We ran transition-state theory on rev-vdW-DF2//r2SCAN+rVV10 on the reaction HfI4 → HfI3* + I* at a full inhibitor layer of butanethiol (bound by BuSH → C4H9* + S* + ½ H2; 2.7 per nm²), less one molecule per cell, on bare (110) face of tungsten (1.48 nm² cell, gas at 10 Pa) (remark: not checked against measurements; from a constrained structure, not a true saddle; the inhibitors move aside, over an unknown barrier; with estimated vibrations) and found that its activation energy for reaction out of the adsorbed state from the Arrhenius equation at 250 °C is 0.10 eV, its log10 of the rate constant from the adsorbed state in s⁻¹ at 250 °C is 12.2, its log10 of the reverse rate constant in s⁻¹ at 250 °C is 11.7 and its log10 of the site-normalised forward rate (s⁻¹) at 250 °C, reverse step neglected is 3.9.
We ran r2SCAN on r2SCAN+rVV10 geometries on a free-standing (112) film of 8 cation layers cut from tetragonal (P42/nmc) HfO2 (indexed on a 3.6 × 3.6 × 5.2 Å cell, with 1 × (O replaced by NH) on each face per 36 Å² cell) (remark: not checked against measurements; it may have no barrier to the lower form; sensitive to the arrangement of H; only metastable) and found that its absolute vacuum-level difference between the two surfaces is 0.00 eV.
We ran HSE06 ΔSCF on r2SCAN+rVV10 geometries on a C atom (in C2H5Al; bonded to 2 H, C and Al) of reacted AlEt3 (split into C2H5Al (on O) and 2 × C2H5 (on Al)) on clean (0001)-oriented α-Al₂O₃ surface (coverage 0.73 per nm²) (remark: not checked against measurements; other products may be lower) and found that its C 1s BE shift from C bound to 2 H, C and Al in gas-phase TEAl is -1.27 eV.
When the gas-phase reaction BH2(iBu) → BH + isobutane is calculated with ωB97M-V//PBE0-D3(BJ) (remark: not checked against measurements), the heat of reaction at 298 K (ΔH, negative if exothermic) is 355.3 kJ/mol, the Gibbs free energy change of the reaction at 298 K and 1 bar is 319 kJ/mol, the Gibbs free energy change of the reaction at 500 K and 1 bar is 293 kJ/mol and the Gibbs free energy change of the reaction at 700 K and 1 bar is 269 kJ/mol.
When gaseous Mo(C2H4)(CO)2⁺ (doublet, cation of: dicarbonyl(ethylene)molybdenum) is calculated with PBE0-D3(BJ)//ωB97X-D3(BJ) (remark: a ground state's spin is unsure), the quartet–doublet electronic energy gap (EQ − ED) is 0.13 eV.
We ran rev-vdW-DF2 on the reaction Rh(Me-amd)(CO)* → Rh(Me-amd)* + CO* on Rh(111) (Me-amd: N,N'-dimethylacetamidinate) (remark: an earlier saddle may be higher) and found that its transition-state Rh–O bond length for the bond being broken is 2.71 Å, its ν‡ (magnitude of the imaginary frequency, fixed slab) is 55 cm⁻¹, its transition-state net Bader charge of the adsorbate is -0.44 e and its change in forward activation energy on including zero-point energy is -0.04 eV.
When SiHCl adsorbed on Si-terminated Mo5Si3(110) is calculated with RPBE//rev-vdW-DF2 (remark: the same calculation in rev-vdW-DF2 missed its lab check), the formation energy (gas-phase references: SiH₄, HCl, H₂) is -1.17 eV.
We ran LDA on Ga-doped polar orthorhombic Hf₀.₅Zr₀.₅O₂ (Pca2₁) with Ga on 6.25% of cation sites and charge-compensating vacancies on 1.56% of O sites ((111) film at -1% biaxial strain, one quasi-random Hf15Zr15Ga2O63 cell, uniform polarization reversal with the polar and spacer layers swapping roles) (remark: the same calculation in r2SCAN+rVV10 missed its lab check; real films switch at far lower fields) and found that its forward-switching intrinsic Ec, from the steepest gradient of the energy–polarization path is 6.0 MV/cm and its Ec,int from the path's maximum slope, backward direction is 5.4 MV/cm.
We ran r2SCAN+rVV10 on wurtzite AlN alloyed with Mg and Ta at 16.7% and 8.33% of the cation sites, respectively ((0001) film at 0% biaxial strain, one quasi-random Al36Mg8Ta4N48 cell) and found that its mean Born effective charge of aluminum at right angles to the c axis is 2.59 e, its mean Z*33 of Al (3 ∥ c) is 2.72 e, its mean Born effective charge of magnesium at right angles to the c axis is 1.82 e, its mean Z*33 of Mg (3 ∥ c) is 2.03 e, its mean Born effective charge of tantalum at right angles to the c axis is 3.66 e and its mean Z*33 of Ta (3 ∥ c) is 4.24 e.
When As on Si's site next to C on Si's site in α-quartz SiO2 (space group P3221) (charge 0, spin 1/2, about C1 symmetry, nucleus: O with 1 Si at 1.62 Å and 1 As at 1.73 Å, 1.73 Å from the atom with the most spin, the lower in isotropic coupling's size of 2 such) is calculated with r2SCAN on HSE06 geometries (remark: this charge is never the stable one; in a test radical the isotropic part was over 25% off the all-electron value), the isotropic hyperfine interaction with the oxygen-17 nucleus is -21.6 MHz and the anisotropic ¹⁷O hyperfine coupling constant b (A∥ = a + 2b) is -6.93 MHz.
When the gas-phase reaction HfCp(NEt2)3 → HfCp(NEt2)2 + NEt2 is calculated with PBE0-D3(BJ) (remark: not checked against measurements), the bond dissociation enthalpy at 298 K is 351.3 kJ/mol and the reaction entropy at 298 K and 1 bar is 224 J/(mol K).
We ran harmonic transition-state theory on r2SCAN+rVV10//rev-vdW-DF2 on *C₂H₄ + *O → *CH₂CH + *OH on Ru(10-15) (remark: the same calculation in rev-vdW-DF2 missed its lab check on barriers) and found that its log₁₀(k1/s⁻¹), forward step, per site with θ = 1 for each adsorbed reactant, T = 200 °C is -4.7, its log₁₀(k1/s⁻¹), forward step, per site with θ = 1 for each adsorbed reactant, T = 300 °C is -1.6, its log₁₀(k1/s⁻¹), forward step, per site with θ = 1 for each adsorbed reactant, T = 400 °C is 0.6 and its log10 of the site-normalized backward rate constant in s⁻¹ at unit coverages, 300 °C is 0.0.
We ran r2SCAN on a Ga atom (bonded to 4 O; 3.77 Å from the defect) at interstitial H (charge +1; as a hydroxyl; nearest metals Zn at 2.5 Å, Zn at 2.5 Å, In at 2.6 Å, Zn at 2.7 Å and In at 2.7 Å) in amorphous InGaZnO_x (In/Ga/Zn molar ratio 1/1/4) (remark: not checked against measurements; a learned potential made the glass; includes a lasting rearrangement of the glass; without the cell's charged background, about 0.2 eV higher per unit of positive charge; with the core hole its sign may differ) and found that its Ga 1s XPS binding energy shift (initial-state approximation) referenced to the mean of all Ga sites in the defect-free film is -0.15 eV and its initial-state Ga 1s core-level shift (CLS) from the same atom's binding energy in the pristine structure is 0.05 eV.
When the gas-phase dissociative electron attachment e⁻ + HCHO → CH2 + O⁻ is calculated with B2GP-PLYP-D3(BJ)//ωB97X-D3(BJ) (remark: not checked against measurements), the thermodynamic threshold energy at 0 K is 6.18 eV.
We ran r2SCAN+rVV10 on Mn on W's site beside a vacancy of S in free-standing monolayer 2H-WS2 (remark: not checked against measurements) and found that its pair binding energy (energy released on pairing) for neutral pair from neutral constituents is 1.10 eV.
When rock salt Al0.75Sc0.25N with P on 8.33% of the anion sites (stress-free, one quasi-random Al36Sc12P4N44 cell) is calculated with r2SCAN+rVV10 (remark: not checked against measurements), the cell length a is 4.296 Å.
When [In(CH₄N₂O)(H₂O)₅]³⁺ dissolved in water (octahedral, singlet, ligand bound by 1 carbonyl O; ligand, in any protonation state: urea) is calculated with B3LYP-D4/C-PCM with no outer waters, the bond length from In to the ligand's carbonyl O is 2.123 Å, the shortest indium–water bond length is 2.196 Å and the longest In–O(aqua) distance is 2.224 Å.
When C substituting for In at the P core of a 30° Shockley partial in InP (indium monophosphide) (space group F-43m, #216) (Burgers vector 1/6⟨112⟩, line along ⟨110⟩, glide plane (111), core structure: glide set, with its core atoms paired along the line, one defect per 16.7 Å of line) is calculated with HSE06 on r2SCAN geometries (remark: the same calculation in r2SCAN missed its lab check in Si), the defect–dislocation binding energy at midgap EF, q = 0 at the core and q = +1 in the bulk, positive for attraction is 0.92 eV, the binding energy to the dislocation in charge state +1 (positive = attractive) is 0.55 eV, the binding energy to the dislocation in charge state 0 (positive = attractive) is 1.31 eV and the binding energy to the dislocation in charge state -1 (positive = attractive) is 1.66 eV.
We ran rev-vdW-DF2 on ZnEt2 adsorbed on bare θ-TaN(0001), ending in Ta (coverage 1.12 per nm², reacted: split into ZnC2H5 (on Ta) and C2H5 (on Ta), 1 Zn-C bond opened) (remark: the same calculation in r2SCAN+rVV10 missed its lab check; the surface is metastable, as it has a lower form; other products may be lower) and found that its reactive adsorption energy from the gas (negative if exothermic) is -3.61 eV.
We ran harmonic transition-state theory on rev-vdW-DF2 on the elementary step *PtCl₂(CO)₂ + *H → *PtCl(CO)₂ + *HCl on the Si-terminated (011) surface of PtSi (b < a < c setting) (remark: this method missed its lab check on barriers; a pose with a barely broken bond is lower; further bonds break past the saddle) and found that its log₁₀(k1/s⁻¹), forward step, per site with θ = 1 for each adsorbed reactant, T = 200 °C is 5.1, its log₁₀(k1/s⁻¹), forward step, per site with θ = 1 for each adsorbed reactant, T = 300 °C is 6.5 and its log₁₀(k1/s⁻¹), forward step, per site with θ = 1 for each adsorbed reactant, T = 400 °C is 7.6.
When the breaking of the Si-Si bond by HF in aqueous solution (SiGe modeled as the cluster SiH₂(OH)-Si(SiH₃)₂GeH₃) (3 further explicit waters, etchant at 1 mol/L, associative path) is calculated with LC-ωPBE-D3(BJ)/SMD//B3LYP-D4 (remark: this method missed its lab check; the change with temperature is unreliable), the log10 of the Eyring rate constant per bond (s⁻¹) at 80 °C and 1 M etchant is -0.2.
We ran HSE06 on an Oᵢ center in InGaZnO₄ (indium gallium zinc oxide) (space group P2/m, #10) (with its cations ordered, in its lowest form at each charge) (remark: not checked against measurements) and found that its change in defect formation energy at -1.5% volumetric strain under hydrostatic deformation, charge state -2, Fermi level at the VBM is 92 meV, its change in defect formation energy at +1.5% volumetric strain under hydrostatic deformation, charge state -2, Fermi level at the VBM is -100 meV, its change in defect formation energy at -2% biaxial strain in the (001) plane for charge state -2, with the Fermi level at the VBM is 500 meV, its change in defect formation energy at +2% biaxial strain in the (001) plane for charge state -2, with the Fermi level at the VBM is -590 meV, its ΔE^f (q = -2, EF = Ev, σ ∥ [100], ε = -1%) is 59 meV and its ΔE^f (q = -2, EF = Ev, σ ∥ [100], ε = +1%) is -60 meV.
We ran r2SCAN+rVV10 on Ta single atom + V_Se(top) + V_Se(bottom), same column, in free-standing 1H-WSe₂ monolayer (where it lands) and found that its q_Bader(Ta) is 0.75 e, its Hirshfeld spin population of Ta, N↑ − N↓ is 0.06 μB, its N↑ − N↓ is 1 μB, its minimum Ta–W distance is 2.52 Å and its minimum Ta–Se distance is 2.91 Å.
When Bi-substituted m-phase HfO₂ (P21/c) with a Bi cation fraction of 6.25% and a compensating O-vacancy fraction of 1.56% (stress-free, one quasi-random Hf30Bi2O63 cell) is calculated with HSE06 on r2SCAN+rVV10 geometries (remark: not checked against measurements), the energy relative to the polar orthorhombic Pca2_1 phase is -47.6 meV per formula unit.
When a Niᵢ center in diamond cubic elemental silicon (space group Fd-3m, #227) (in the lowest form on its migration path) is calculated with r2SCAN (remark: a rival form or path lies close; this method missed its lab check), the lowest eigenvalue of the elastic dipole tensor in charge state 0 (positive for lattice expansion) is 1.9 eV, the P2 (q = 0), elastic dipole tensor eigenvalue with P1 ≤ P2 ≤ P3 (positive for expansion) is 1.9 eV and the P1 in the 0 charge state (elastic dipole principal values ordered P1 ≥ P2 ≥ P3, positive for dilatation of the crystal) is 4.0 eV.
When the reaction MoO(OH)I2* → MoOI2* + OH* on Mo(110) is calculated with harmonic transition-state theory on r2SCAN+rVV10//rev-vdW-DF2 (remark: the same calculation in rev-vdW-DF2 missed its lab check on barriers; further bonds break past the saddle), the log10 of the forward rate constant in s⁻¹ at 200 °C is 7.8, the log10 of the forward rate constant in s⁻¹ at 300 °C is 8.7, the log10 of the forward rate constant in s⁻¹ at 400 °C is 9.3 and the log10 of the site-normalized backward rate constant in s⁻¹ at unit coverages, 300 °C is 6.3.
We ran r2SCAN+rVV10//rev-vdW-DF2 on SiBr₂Cl adsorbed on the (010) surface of ScSi with mixed Sc/Si termination (lattice parameters c < a < b) (remark: the same calculation in rev-vdW-DF2 missed its lab check; the program warned about an electronic state; some starts fell apart, so it may be short-lived) and found that its formation energy relative to HCl(g), SiH₄(g), HBr(g) and H₂(g) is -4.96 eV.
We ran ωB97M-V//ωB97X-D3(BJ) on the gas-phase dissociation ZrF2(NMe2)⁺ → ZrF(NMe2) + F⁺ (remark: not checked against measurements; a ground state's spin is unsure) and found that its energy of dissociation at 0 K is 17.83 eV.
We ran HSE06 on r2SCAN geometries on InP (F-43m) with 6.25% of the P atoms replaced by Te (1.2×10²¹ cm⁻³) (periodic array of neutral dopants, at the undoped r2SCAN+rVV10 lattice, no spin-orbit coupling) (remark: not checked against measurements) and found that its EV(doped) − EV(undoped) with the host cores aligned is -0.065 eV, its spectral weight PKm(k) of the valence band edge state is 99 %, its Te character of the VBM is 6.2 %, its host-core-aligned shift of the conduction band minimum (CBM) with doping is -0.066 eV, its Bloch character retained by the conduction band edge is 93 % and its fraction of the conduction band edge state on tellurium is 1.3 %.
When an In atom (neighbours O at 2.03, 2.06, 2.10 and 2.14 Å; nearest metal Ga at 3.41 Å; 4.33 Å from the defect) at an O vacancy (charge +1; the missing O was bonded to 4 In; nearest metals In at 1.8 Å, In at 2.1 Å, In at 2.2 Å, In at 2.6 Å and In at 3.6 Å) in amorphous InGaZnO_x (In/Ga/Zn molar ratio 4/1/1) is calculated with LAK on r2SCAN geometries (remark: not checked against measurements; a learned potential made the glass; the isotropic part lacks core polarization; this form is never the stable one in HSE06), the isotropic hyperfine constant A_iso of ¹¹⁵In is 55.9 MHz, the ¹¹⁵In hyperfine interaction along the principal axis of weakest coupling is 54.2 MHz, the ¹¹⁵In A-tensor principal value (middle by absolute value) is 54.3 MHz and the ¹¹⁵In hyperfine coupling tensor principal component (largest in magnitude) is 59.3 MHz.
We ran RPBE on a single Al adatom at a close-packed step of Al(100) (remark: the same calculation in r2SCAN+rVV10 missed its lab check on barriers) and found that its upper-terrace surface diffusion activation energy, hop mechanism is 0.524 eV, its barrier to adatom hopping along the ascending step edge, on the lower terrace side is 0.259 eV, its energy barrier for an adatom at the upper step edge to hop down to the lower terrace is 0.663 eV, its ES barrier for descent by hopping, E_saddle(step) − E_saddle(terrace) is 0.141 eV, its step-descent barrier by exchange, from the upper step edge is 0.322 eV and its saddle-point energy for step descent by exchange relative to the terrace-diffusion saddle point is -0.200 eV.
When a C atom (in C6H20N3Sn, which has no bond to the surface; bonded to 3 H and N; one of 6 alike) of reacted Sn(NMe2)4 (split into C6H20N3Sn (with H2 from the slab, with no bond to the surface) and C2H7N (with H from the slab, with no bond to the surface)) on TiN(111), with a full layer of O in the places of the next N, and H on one O in three (coverage 1.08 per nm²) is calculated with PBEsol ΔSCF on r2SCAN+rVV10 geometries (remark: not checked against measurements; an idealized termination; other products may be lower; the hole is probably overscreened in this small cell), the C 1s BE shift vs. C bonded to 3 H and N in Sn(NMe2)4(g) (WF of adsorbate-free surface added) is -0.99 eV.